Sc6Se5 (No. 12) / r2SCAN / r2SCAN square-wire resistivity ρ (w = 8 nm, T = 300 K, any SOC correction included) 138.9 μΩ cm / electron Drude lifetime τD at T = 300 K from r2SCAN, with spin–orbit correction if any 8.4 fs / phonon contribution to the resistivity at 77 K from Ziman's formula with the r2SCAN functional and any spin-orbit coupling (SOC) correction 19.09 μΩ cm / unscreened plasma frequency (r2SCAN, spin-orbit corrected where applicable) 2.26 eV / temperature coefficient of the phonon-limited resistivity at 300 K (r2SCAN, with any spin-orbit correction) 0.359 % per K / ratio of worst-direction to best-direction resistivity in r2SCAN, after any SOC correction 1.15
TmSc4Ag5 (No. 123), spin-orbit: if heavy / r2SCAN / r2SCAN square-wire resistivity ρ (w = 8 nm, T = 300 K, any SOC correction included) 27.5 μΩ cm
Ti4N5 (No. 87) / r2SCAN / r2SCAN square-wire resistivity ρ (w = 8 nm, T = 300 K, any SOC correction included) 79.7 μΩ cm / electron Drude lifetime τD at T = 300 K from r2SCAN, with spin–orbit correction if any 5.1 fs / phonon contribution to the resistivity at 77 K from Ziman's formula with the r2SCAN functional and any spin-orbit coupling (SOC) correction 10.18 μΩ cm / unscreened plasma frequency (r2SCAN, spin-orbit corrected where applicable) 3.56 eV / temperature coefficient of the phonon-limited resistivity at 300 K (r2SCAN, with any spin-orbit correction) 0.408 % per K / ratio of the largest to the smallest principal resistivity 1.33
Ti2InN MAX phase / r2SCAN / r2SCAN square-wire resistivity ρ (w = 8 nm, T = 300 K, any SOC correction included) 54.0 μΩ cm / electron Drude lifetime τD at T = 300 K from r2SCAN, with spin–orbit correction if any 12.6 fs / phonon contribution to the resistivity at 77 K from Ziman's formula with the r2SCAN functional and any spin-orbit coupling (SOC) correction 2.90 μΩ cm / unscreened plasma frequency (r2SCAN, spin-orbit corrected where applicable) 3.40 eV / temperature coefficient of the phonon-limited resistivity at 300 K (r2SCAN, with any spin-orbit correction) 0.424 % per K / ratio of worst-direction to best-direction resistivity in r2SCAN, after any SOC correction 1.09
CrB-type niobium monoboride / r2SCAN / r2SCAN square-wire resistivity ρ (w = 8 nm, T = 300 K, any SOC correction included) 24.0 μΩ cm / electron Drude lifetime τD at T = 300 K from r2SCAN, with spin–orbit correction if any 21.0 fs / phonon contribution to the resistivity at 77 K from Ziman's formula with the r2SCAN functional and any spin-orbit coupling (SOC) correction 0.62 μΩ cm / unscreened plasma frequency (r2SCAN, spin-orbit corrected where applicable) 4.90 eV / temperature coefficient of the phonon-limited resistivity at 300 K (r2SCAN, with any spin-orbit correction) 0.455 % per K / ratio of worst-direction to best-direction resistivity in r2SCAN, after any SOC correction 1.53
Ti6Al2H (No. 225) / r2SCAN / r2SCAN square-wire resistivity ρ (w = 8 nm, T = 300 K, any SOC correction included) 86.0 μΩ cm / electron Drude lifetime τD at T = 300 K from r2SCAN, with spin–orbit correction if any 12.4 fs / phonon contribution to the resistivity at 77 K from Ziman's formula with the r2SCAN functional and any spin-orbit coupling (SOC) correction 6.49 μΩ cm / unscreened plasma frequency (r2SCAN, spin-orbit corrected where applicable) 2.52 eV / temperature coefficient of the phonon-limited resistivity at 300 K (r2SCAN, with any spin-orbit correction) 0.387 % per K / ratio of worst-direction to best-direction resistivity in r2SCAN, after any SOC correction 1.00
Nb2BN (No. 63) / r2SCAN / r2SCAN square-wire resistivity ρ (w = 8 nm, T = 300 K, any SOC correction included) 31.8 μΩ cm / electron Drude lifetime τD at T = 300 K from r2SCAN, with spin–orbit correction if any 8.8 fs / phonon contribution to the resistivity at 77 K from Ziman's formula with the r2SCAN functional and any spin-orbit coupling (SOC) correction 3.14 μΩ cm / unscreened plasma frequency (r2SCAN, spin-orbit corrected where applicable) 4.78 eV / temperature coefficient of the phonon-limited resistivity at 300 K (r2SCAN, with any spin-orbit correction) 0.397 % per K / ratio of worst-direction to best-direction resistivity in r2SCAN, after any SOC correction 2.43
Sc4As3S (No. 65) / r2SCAN / r2SCAN square-wire resistivity ρ (w = 8 nm, T = 300 K, any SOC correction included) 32.0 μΩ cm / electron Drude lifetime τD at T = 300 K from r2SCAN, with spin–orbit correction if any 19.3 fs / phonon contribution to the resistivity at 77 K from Ziman's formula with the r2SCAN functional and any spin-orbit coupling (SOC) correction 1.59 μΩ cm / unscreened plasma frequency (r2SCAN, spin-orbit corrected where applicable) 3.90 eV / temperature coefficient of the phonon-limited resistivity at 300 K (r2SCAN, with any spin-orbit correction) 0.391 % per K / ratio of the largest to the smallest principal resistivity 1.05
Zr4BN2 (No. 63) / r2SCAN / r2SCAN square-wire resistivity ρ (w = 8 nm, T = 300 K, any SOC correction included) 57.6 μΩ cm / electron Drude lifetime τD at T = 300 K from r2SCAN, with spin–orbit correction if any 12.2 fs / phonon contribution to the resistivity at 77 K from Ziman's formula with the r2SCAN functional and any spin-orbit coupling (SOC) correction 4.78 μΩ cm / unscreened plasma frequency (r2SCAN, spin-orbit corrected where applicable) 2.87 eV / phonon-limited TCR at 300 K 0.423 % per K / ratio of worst-direction to best-direction resistivity in r2SCAN, after any SOC correction 1.67
SrNi3Ge2 (No. 194) / r2SCAN / r2SCAN square-wire resistivity ρ (w = 8 nm, T = 300 K, any SOC correction included) 15.1 μΩ cm / electron Drude lifetime τD at T = 300 K from r2SCAN, with spin–orbit correction if any 16.4 fs / phonon contribution to the resistivity at 77 K from Ziman's formula with the r2SCAN functional and any spin-orbit coupling (SOC) correction 2.24 μΩ cm / ħω_p (r²SCAN) 4.86 eV / temperature coefficient of the phonon-limited resistivity at 300 K (r2SCAN, with any spin-orbit correction) 0.355 % per K / ratio of worst-direction to best-direction resistivity in r2SCAN, after any SOC correction 26.05
LiYCu2P2 (No. 164) / r2SCAN / r2SCAN square-wire resistivity ρ (w = 8 nm, T = 300 K, any SOC correction included) 162.8 μΩ cm / electron Drude lifetime τD at T = 300 K from r2SCAN, with spin–orbit correction if any 37.3 fs / electron-phonon resistivity at 77 K in the Ziman approximation 6.02 μΩ cm / unscreened plasma frequency (r2SCAN, spin-orbit corrected where applicable) 1.81 eV / temperature coefficient of the phonon-limited resistivity at 300 K (r2SCAN, with any spin-orbit correction) 0.373 % per K / ratio of worst-direction to best-direction resistivity in r2SCAN, after any SOC correction 1.03
SrCa3Cu (No. 11) / r2SCAN / r2SCAN square-wire resistivity ρ (w = 8 nm, T = 300 K, any SOC correction included) 36.1 μΩ cm / electron Drude lifetime τD at T = 300 K from r2SCAN, with spin–orbit correction if any 23.6 fs / phonon contribution to the resistivity at 77 K from Ziman's formula with the r2SCAN functional and any spin-orbit coupling (SOC) correction 4.74 μΩ cm / unscreened plasma frequency (r2SCAN, spin-orbit corrected where applicable) 3.02 eV / temperature coefficient of the phonon-limited resistivity at 300 K (r2SCAN, with any spin-orbit correction) 0.345 % per K / ratio of the largest to the smallest principal resistivity 1.36
LaCo2B2 (No. 139) / r2SCAN / r2SCAN square-wire resistivity ρ (w = 8 nm, T = 300 K, any SOC correction included) 30.9 μΩ cm / electron Drude lifetime τD at T = 300 K from r2SCAN, with spin–orbit correction if any 14.5 fs / electron-phonon resistivity at 77 K in the Ziman approximation 2.89 μΩ cm / unscreened plasma frequency (r2SCAN, spin-orbit corrected where applicable) 3.82 eV / temperature coefficient of the phonon-limited resistivity at 300 K (r2SCAN, with any spin-orbit correction) 0.420 % per K / ratio of worst-direction to best-direction resistivity in r2SCAN, after any SOC correction 1.40
ZrZn (Pm-3m) / r2SCAN / r2SCAN square-wire resistivity ρ (w = 8 nm, T = 300 K, any SOC correction included) 93.5 μΩ cm / Drude scattering time τ at 300 K 49.4 fs / phonon contribution to the resistivity at 77 K from Ziman's formula with the r2SCAN functional and any spin-orbit coupling (SOC) correction 5.11 μΩ cm / ħω_p (r²SCAN) 1.87 eV / temperature coefficient of the phonon-limited resistivity at 300 K (r2SCAN, with any spin-orbit correction) 0.353 % per K / ratio of worst-direction to best-direction resistivity in r2SCAN, after any SOC correction 1.00
RbAgCd2 (No. 160) / r2SCAN / r2SCAN square-wire resistivity ρ (w = 8 nm, T = 300 K, any SOC correction included) 21.8 μΩ cm / Drude scattering time τ at 300 K 10.0 fs / phonon contribution to the resistivity at 77 K from Ziman's formula with the r2SCAN functional and any spin-orbit coupling (SOC) correction 4.23 μΩ cm / ħω_p (r²SCAN) 5.22 eV / temperature coefficient of the phonon-limited resistivity at 300 K (r2SCAN, with any spin-orbit correction) 0.338 % per K / ratio of worst-direction to best-direction resistivity in r2SCAN, after any SOC correction 9.97
Sc5S7 (No. 12) / r2SCAN / r2SCAN square-wire resistivity ρ (w = 8 nm, T = 300 K, any SOC correction included) 57.7 μΩ cm / electron Drude lifetime τD at T = 300 K from r2SCAN, with spin–orbit correction if any 14.2 fs / phonon contribution to the resistivity at 77 K from Ziman's formula with the r2SCAN functional and any spin-orbit coupling (SOC) correction 8.28 μΩ cm / unscreened plasma frequency (r2SCAN, spin-orbit corrected where applicable) 2.05 eV / temperature coefficient of the phonon-limited resistivity at 300 K (r2SCAN, with any spin-orbit correction) 0.395 % per K / ratio of the largest to the smallest principal resistivity 10.36
magnesium silicide (Mg2Si) (No. 62) / r2SCAN / r2SCAN square-wire resistivity ρ (w = 8 nm, T = 300 K, any SOC correction included) 92.1 μΩ cm / electron Drude lifetime τD at T = 300 K from r2SCAN, with spin–orbit correction if any 17.1 fs / electron-phonon resistivity at 77 K in the Ziman approximation 8.10 μΩ cm / unscreened plasma frequency (r2SCAN, spin-orbit corrected where applicable) 2.19 eV / temperature coefficient of the phonon-limited resistivity at 300 K (r2SCAN, with any spin-orbit correction) 0.376 % per K / ratio of worst-direction to best-direction resistivity in r2SCAN, after any SOC correction 1.71
Sc2O (No. 141) / r2SCAN / r2SCAN square-wire resistivity ρ (w = 8 nm, T = 300 K, any SOC correction included) 55.6 μΩ cm / electron Drude lifetime τD at T = 300 K from r2SCAN, with spin–orbit correction if any 13.8 fs / phonon contribution to the resistivity at 77 K from Ziman's formula with the r2SCAN functional and any spin-orbit coupling (SOC) correction 4.83 μΩ cm / unscreened plasma frequency (r2SCAN, spin-orbit corrected where applicable) 2.59 eV / temperature coefficient of the phonon-limited resistivity at 300 K (r2SCAN, with any spin-orbit correction) 0.412 % per K / ratio of worst-direction to best-direction resistivity in r2SCAN, after any SOC correction 1.59
Zr6N5 (No. 12) / r2SCAN / r2SCAN square-wire resistivity ρ (w = 8 nm, T = 300 K, any SOC correction included) 53.8 μΩ cm / electron Drude lifetime τD at T = 300 K from r2SCAN, with spin–orbit correction if any 7.9 fs / phonon contribution to the resistivity at 77 K from Ziman's formula with the r2SCAN functional and any spin-orbit coupling (SOC) correction 3.61 μΩ cm / unscreened plasma frequency (r2SCAN, spin-orbit corrected where applicable) 3.82 eV / temperature coefficient of the phonon-limited resistivity at 300 K (r2SCAN, with any spin-orbit correction) 0.439 % per K / ratio of worst-direction to best-direction resistivity in r2SCAN, after any SOC correction 1.42
Ba4O3 (No. 166) / r2SCAN / r2SCAN square-wire resistivity ρ (w = 8 nm, T = 300 K, any SOC correction included) 87.7 μΩ cm / Drude scattering time τ at 300 K 10.4 fs / phonon contribution to the resistivity at 77 K from Ziman's formula with the r2SCAN functional and any spin-orbit coupling (SOC) correction 14.65 μΩ cm / ħω_p (r²SCAN) 2.38 eV / temperature coefficient of the phonon-limited resistivity at 300 K (r2SCAN, with any spin-orbit correction) 0.359 % per K / ratio of worst-direction to best-direction resistivity in r2SCAN, after any SOC correction 3.23
Zr2Si (I4/mcm) / r2SCAN / r2SCAN square-wire resistivity ρ (w = 8 nm, T = 300 K, any SOC correction included) 20.0 μΩ cm / electron Drude lifetime τD at T = 300 K from r2SCAN, with spin–orbit correction if any 19.1 fs / phonon contribution to the resistivity at 77 K from Ziman's formula with the r2SCAN functional and any spin-orbit coupling (SOC) correction 2.44 μΩ cm / unscreened plasma frequency (r2SCAN, spin-orbit corrected where applicable) 3.54 eV / phonon-limited TCR at 300 K 0.380 % per K / ratio of worst-direction to best-direction resistivity in r2SCAN, after any SOC correction 2.61
Ni2TiAl (No. 225) / r2SCAN / r2SCAN square-wire resistivity ρ (w = 8 nm, T = 300 K, any SOC correction included) 48.3 μΩ cm / electron Drude lifetime τD at T = 300 K from r2SCAN, with spin–orbit correction if any 6.2 fs / electron-phonon resistivity at 77 K in the Ziman approximation 7.60 μΩ cm / unscreened plasma frequency (r2SCAN, spin-orbit corrected where applicable) 4.35 eV / temperature coefficient of the phonon-limited resistivity at 300 K (r2SCAN, with any spin-orbit correction) 0.354 % per K / ratio of worst-direction to best-direction resistivity in r2SCAN, after any SOC correction 1.00
Ti5Si2N3 (No. 166) / r2SCAN / r2SCAN square-wire resistivity ρ (w = 8 nm, T = 300 K, any SOC correction included) 33.5 μΩ cm / electron Drude lifetime τD at T = 300 K from r2SCAN, with spin–orbit correction if any 11.6 fs / phonon contribution to the resistivity at 77 K from Ziman's formula with the r2SCAN functional and any spin-orbit coupling (SOC) correction 2.66 μΩ cm / unscreened plasma frequency (r2SCAN, spin-orbit corrected where applicable) 3.64 eV / temperature coefficient of the phonon-limited resistivity at 300 K (r2SCAN, with any spin-orbit correction) 0.438 % per K / ratio of the largest to the smallest principal resistivity 5.34
dinickel nitride (Ni2N) (No. 123) / r2SCAN / r2SCAN square-wire resistivity ρ (w = 8 nm, T = 300 K, any SOC correction included) 27.9 μΩ cm / Drude scattering time τ at 300 K 5.78 fs / phonon contribution to the resistivity at 77 K from Ziman's formula with the r2SCAN functional and any spin-orbit coupling (SOC) correction 4.48 μΩ cm / ħω_p (r²SCAN) 5.00 eV / temperature coefficient of the phonon-limited resistivity at 300 K (r2SCAN, with any spin-orbit correction) 0.402 % per K / ratio of worst-direction to best-direction resistivity in r2SCAN, after any SOC correction 1.98
Tm5Ti3N8 (No. 166) / r2SCAN / r2SCAN square-wire resistivity ρ (w = 8 nm, T = 300 K, any SOC correction included) 46.2 μΩ cm / electron Drude lifetime τD at T = 300 K from r2SCAN, with spin–orbit correction if any 7.3 fs / phonon contribution to the resistivity at 77 K from Ziman's formula with the r2SCAN functional and any spin-orbit coupling (SOC) correction 2.82 μΩ cm / unscreened plasma frequency (r2SCAN, spin-orbit corrected where applicable) 4.88 eV / phonon-limited TCR at 300 K 0.429 % per K / ratio of worst-direction to best-direction resistivity in r2SCAN, after any SOC correction 1.09
AlB2-type niobium diboride / r2SCAN / r2SCAN square-wire resistivity ρ (w = 8 nm, T = 300 K, any SOC correction included) 17.4 μΩ cm / electron Drude lifetime τD at T = 300 K from r2SCAN, with spin–orbit correction if any 6.6 fs / phonon contribution to the resistivity at 77 K from Ziman's formula with the r2SCAN functional and any spin-orbit coupling (SOC) correction 0.95 μΩ cm / unscreened plasma frequency (r2SCAN, spin-orbit corrected where applicable) 8.66 eV / temperature coefficient of the phonon-limited resistivity at 300 K (r2SCAN, with any spin-orbit correction) 0.437 % per K / ratio of worst-direction to best-direction resistivity in r2SCAN, after any SOC correction 1.01
Ti5O2 (No. 15) / r2SCAN / r2SCAN square-wire resistivity ρ (w = 8 nm, T = 300 K, any SOC correction included) 111.0 μΩ cm / electron Drude lifetime τD at T = 300 K from r2SCAN, with spin–orbit correction if any 16.6 fs / phonon contribution to the resistivity at 77 K from Ziman's formula with the r2SCAN functional and any spin-orbit coupling (SOC) correction 8.64 μΩ cm / unscreened plasma frequency (r2SCAN, spin-orbit corrected where applicable) 1.82 eV / temperature coefficient of the phonon-limited resistivity at 300 K (r2SCAN, with any spin-orbit correction) 0.403 % per K / ratio of the largest to the smallest principal resistivity 1.69
LiScSi2 (No. 63) / r2SCAN / r2SCAN square-wire resistivity ρ (w = 8 nm, T = 300 K, any SOC correction included) 44.2 μΩ cm / Drude scattering time τ at 300 K 22.4 fs / phonon contribution to the resistivity at 77 K from Ziman's formula with the r2SCAN functional and any spin-orbit coupling (SOC) correction 2.93 μΩ cm / ħω_p (r²SCAN) 2.77 eV / temperature coefficient of the phonon-limited resistivity at 300 K (r2SCAN, with any spin-orbit correction) 0.396 % per K / ratio of worst-direction to best-direction resistivity in r2SCAN, after any SOC correction 3.37
ScZrRu2 (No. 225) / r2SCAN / r2SCAN square-wire resistivity ρ (w = 8 nm, T = 300 K, any SOC correction included) 17.4 μΩ cm / electron Drude lifetime τD at T = 300 K from r2SCAN, with spin–orbit correction if any 32.3 fs / phonon contribution to the resistivity at 77 K from Ziman's formula with the r2SCAN functional and any spin-orbit coupling (SOC) correction 0.60 μΩ cm / unscreened plasma frequency (r2SCAN, spin-orbit corrected where applicable) 5.92 eV / phonon-limited TCR at 300 K 0.370 % per K / ratio of worst-direction to best-direction resistivity in r2SCAN, after any SOC correction 1.00
Sc5BSe4 (No. 166), spin-orbit: if heavy / r2SCAN / r2SCAN square-wire resistivity ρ (w = 8 nm, T = 300 K, any SOC correction included) 99.9 μΩ cm
ZrCuGe2 (No. 129) / r2SCAN / r2SCAN square-wire resistivity ρ (w = 8 nm, T = 300 K, any SOC correction included) 35.7 μΩ cm / Drude scattering time τ at 300 K 9.61 fs / phonon contribution to the resistivity at 77 K from Ziman's formula with the r2SCAN functional and any spin-orbit coupling (SOC) correction 3.25 μΩ cm / ħω_p (r²SCAN) 4.62 eV / temperature coefficient of the phonon-limited resistivity at 300 K (r2SCAN, with any spin-orbit correction) 0.368 % per K / ratio of worst-direction to best-direction resistivity in r2SCAN, after any SOC correction 2.06
Sr2PdGa3 (No. 187) / r2SCAN / r2SCAN square-wire resistivity ρ (w = 8 nm, T = 300 K, any SOC correction included) 32.8 μΩ cm / electron Drude lifetime τD at T = 300 K from r2SCAN, with spin–orbit correction if any 7.3 fs / phonon contribution to the resistivity at 77 K from Ziman's formula with the r2SCAN functional and any spin-orbit coupling (SOC) correction 6.27 μΩ cm / unscreened plasma frequency (r2SCAN, spin-orbit corrected where applicable) 4.64 eV / temperature coefficient of the phonon-limited resistivity at 300 K (r2SCAN, with any spin-orbit correction) 0.347 % per K / ratio of worst-direction to best-direction resistivity in r2SCAN, after any SOC correction 3.61